## MnFe₂Co₃Ni₄ (space group Pmm2, orthorhombic)
MEAM (force field) results
cell volume per atom: 11 A^3/atom

## CsAuTeSe₂ (space group C2/c, monoclinic)
PET-OMat-S (machine-learned potential) results
cell volume per atom: 37 A^3/atom

## Ni₄ZnO₅ (space group C2/m, monoclinic)
rigid-ion Morse (force field) results
remark: not the ground state
cell volume per atom: 9 A^3/atom

## V₂Mo₁₃ (space group P1̄, triclinic)
PET-OMAD-S (machine-learned potential) results
cell volume per atom: 15 A^3/atom

## Mg₈Bi (space group I4/mmm, tetragonal)
PET-OMat-S (machine-learned potential) results
cell volume per atom: 24 A^3/atom

## ThCr2Si2-type TbFe₂Ge₂
PET-OMat-S (machine-learned potential) results
cell volume per atom: 16 A^3/atom

## Ta₆Nb₆Pd₃Pt (space group R3, rhombohedral)
MACE-MPA-0 (machine-learned potential) results
cell volume per atom: 17 A^3/atom

## Mg2TeS (space group Cm)
GGA-PBEsol results
cell volume per atom: 27 A^3/atom

## Mg₃Ir₂Ag (space group P4/mmm, tetragonal)
r²SCAN results
cell volume per atom: 16 A^3/atom

## Hf₆AlAs₂ (space group P6̄2m, hexagonal)
HISS results
cell volume per atom: 19 A^3/atom

## SiGeC₂ (space group Cm, monoclinic)
PET-OMat-S (machine-learned potential) results
cell volume per atom: 11 A^3/atom

## NiSeS (space group R3̄m, rhombohedral)
r²SCAN+rVV10 results
cell volume per atom: 17 A^3/atom